DFT results

Crystal; Symmetry; Theory; Mean Bader basin volume (Mg) [Å³]; Mean Bader basin volume (Zr) [Å³]; Mean Bader basin volume (Zn) [Å³]
Mg5ZrZn6; Cmmm; r²SCAN; 6.4; 17.1; 26.8